Calculated properties

LiIn2S3I in Cm by r2SCAN+rVV10 -> principal component of the electric field gradient at the lithium site 0.087 ×10²¹ V/m², Li quadrupolar asymmetry parameter ηQ 0.98, magnitude of e²qQ/h at the Li site 0.085 MHz, highest ν_NQR(Li) 0.049 MHz, principal component of the electric field gradient at the iodine site 56.2 ×10²¹ V/m², I quadrupolar asymmetry parameter ηQ 0.38
LaY2MgO in P4/mmm by r²SCAN -> principal component of the electric field gradient at the lanthanum site -5.84 ×10²¹ V/m², La quadrupolar asymmetry parameter ηQ 0.00, magnitude of e²qQ/h at the La site 29.1 MHz, highest ν_NQR(La) 6.24 MHz, principal component of the electric field gradient at the yttrium site -4.98 ×10²¹ V/m², Y quadrupolar asymmetry parameter ηQ 0.61
BaCo2In3 intermetallic in Cmcm by r²SCAN -> principal component of the electric field gradient at the barium site -9.83 ×10²¹ V/m², Ba quadrupolar asymmetry parameter ηQ 0.04, magnitude of e²qQ/h at the Ba site 56.1 MHz, highest ν_NQR(Ba) 28.1 MHz, principal component of the electric field gradient at the cobalt site -1.36 ×10²¹ V/m², Co quadrupolar asymmetry parameter ηQ 0.62
La2MgAl intermetallic in P4/mmm by r²SCAN -> principal component of the electric field gradient at the lanthanum site -1.73 ×10²¹ V/m², La quadrupolar asymmetry parameter ηQ 0.00, magnitude of e²qQ/h at the La site 8.62 MHz, highest ν_NQR(La) 1.85 MHz, principal component of the electric field gradient at the magnesium site 0.62 ×10²¹ V/m², Mg quadrupolar asymmetry parameter ηQ 0.00
hafnium indium phosphide (Hf3InP) in Cmcm by r²SCAN -> principal component of the electric field gradient at the indium site 8.94 ×10²¹ V/m², In quadrupolar asymmetry parameter ηQ 0.46, magnitude of e²qQ/h at the In site 167 MHz, highest ν_NQR(In) 27.4 MHz, principal component of the electric field gradient at the phosphorus site -0.56 ×10²¹ V/m², P quadrupolar asymmetry parameter ηQ 0.31
TlCrBr2F in P4/mmm by r2SCAN+U+rVV10 -> principal component of the electric field gradient at the bromine site 15.3 ×10²¹ V/m², Br quadrupolar asymmetry parameter ηQ 0.69, magnitude of e²qQ/h at the Br site 114 MHz, highest ν_NQR(Br) 61.4 MHz, principal component of the electric field gradient at the fluorine site 11.8 ×10²¹ V/m², F quadrupolar asymmetry parameter ηQ 0.00
potassium americium bromide (KAmBr3) in Cmcm by r2SCAN+rVV10 -> principal component of the electric field gradient at the potassium site 0.53 ×10²¹ V/m², K quadrupolar asymmetry parameter ηQ 0.65, magnitude of e²qQ/h at the K site 0.771 MHz, highest ν_NQR(K) 0.412 MHz
Na3CoSc3O8 in R-3m by r2SCAN+U -> principal component of the electric field gradient at the sodium site -1.24 ×10²¹ V/m², Na quadrupolar asymmetry parameter ηQ 0.10, magnitude of e²qQ/h at the Na site 3.11 MHz, highest ν_NQR(Na) 1.56 MHz, principal component of the electric field gradient at the cobalt site 12.1 ×10²¹ V/m², Co quadrupolar asymmetry parameter ηQ 0.00